Calculated properties

At the r2SCAN+rVV10 level, a surface Ir atom (bonded to H and 9 Ir; 0.1 Å above the adsorbate-free surface's top heavy atom) beside the adsorbed product of the step Et* → CH2=CH2* + H* (earlier: Et is adsorbed alone) on pristine Ir(111) (coverage 0.98 × 10¹⁴ cm⁻²) (remark: the product may have lower forms) shows an internuclear distance of the iridium-hydrogen bond of 1.59 Å, a minimum Ir–Ir bond length of 2.71 Å and a longest Ir–Ir bond of 2.74 Å.